Calculated properties

r2SCAN+rVV10 gives the (110) surface of NiAu₄Cu₅ (space group P4/mmm, no. 123) (8.2 Å slab) a calculated energy band gap of 0.00 eV.